compound & symmetry & system & functional & remark & result \\
\hline
ordered Mg$_{0.25}$Zn$_{0.75}$Se & P$\bar{4}$3m & rhenium-on-zinc substitution, atomically ordered alloy & DD-RSH-CAM & a charge may not be stable & q$_{max}$ (stable charge states) 3 e \\
rhombohedral BTO & R3m & potassium-on-barium substitution & DD-RSH-CAM & a further charge may be stable; this method missed its lab check & q$_{max}$ (stable charge states) 1 e; minimum stable charge q$_{min}$ -1 e \\
AlSb & F-43m & Ag on Al's site & HSE06 & a further charge may be stable & q$_{max}$ (stable charge states) 0.00 e; minimum stable charge q$_{min}$ -2 e \\
ordered Hf$_{0.5}$Zr$_{0.5}$O$_{2}$ & Cmmm & interstitial manganese & DD-RSH-CAM & a lower state may be missing; the carriers may be the host's own; a charge may not be stable; this method missed its lab check & q$_{max}$ (stable charge states) 5 e \\
ordered AlSb$_{0.75}$As$_{0.25}$ & P$\bar{4}$3m & chlorine-on-antimony substitution, atomically ordered alloy & HSE06 & - & q$_{max}$ (stable charge states) 2 e; minimum stable charge q$_{min}$ 0.00 e \\
zincblende zinc sulphide & F$\bar{4}$3m & hafnium-on-zinc substitution & HSE06 & - & q$_{max}$ (stable charge states) 2 e; minimum stable charge q$_{min}$ 0.00 e \\
ordered ZnSe$_{0.25}$S$_{0.75}$ & P$\bar{4}$3m & barium-on-zinc substitution, atomically ordered alloy & r²SCAN with HSE06 band edges & a further charge may be stable & q$_{max}$ (stable charge states) 1 e; minimum stable charge q$_{min}$ 0.00 e \\
cadmium telluride (CdTe) & - & interstitial platinum & HSE06 & a lower state may be missing; a further charge may be stable; this method missed its lab check & q$_{max}$ (stable charge states) 1 e; minimum stable charge q$_{min}$ 0.00 e \\
ordered Ga$_{0.5}$Al$_{0.5}$Sb & P$\bar{4}$m2 & zinc-on-aluminum substitution, atomically ordered alloy & HSE06 & not checked against measurements & q$_{max}$ (stable charge states) 0.00 e; minimum stable charge q$_{min}$ -1 e \\
2H-molybdenum diselenide & - & gadolinium-on-molybdenum substitution & HSE06 & not checked against measurements & q$_{max}$ (stable charge states) 0.00 e \\
ordered In$_{0.25}$Al$_{0.75}$As & P$\bar{4}$3m & tellurium-on-arsenic substitution, atomically ordered alloy & DD-RSH-CAM & a charge may not be stable; a further charge may be stable; this method missed its lab check & q$_{max}$ (stable charge states) 1 e; minimum stable charge q$_{min}$ -1 e \\
ordered In$_{0.5}$Al$_{0.5}$P & P$\bar{4}$m2 & germanium-on-indium substitution & HSE06 & a lower state may be missing; a further charge may be stable; this method missed its lab check & q$_{max}$ (stable charge states) 1 e \\